DFT-LDA predicts that V4WZr (space group F-43m) has an electronic density of states near the Fermi level (within about 0.2 eV) of 1.477 states/eV per atom.
LAK gives AgPd3Ti2 (space group P4mm) (at the lattice parameters of Hf2Pd3Ag) an electronic density of states near the Fermi level (within about 0.2 eV) of 0.469 states/eV per atom.
DFT-LDA predicts that In4Pt (space group Pm-3m) (at the lattice parameters of CoIn4) has an electronic density of states near the Fermi level (within about 0.2 eV) of 0.452 states/eV per atom.
r2SCAN meta-GGA predicts that HfS2Se2V (space group C2/m) has an electronic density of states near the Fermi level (within about 0.2 eV) of 0.326 states/eV per atom, a spin polarization around the Fermi energy of 72.56 % and a maximum atom-resolved spin moment of 1.343 μB.